First-principles data

We ran revPBE on tetragonal ordered HgTe0.5Se0.5 (P-4m2, tetragonal) (remark: doubtful: it includes the strain energy of another functional's geometry) and found that its formation energy referenced to the F-43m phases of HgSe and HgTe is 9.820 meV per atom.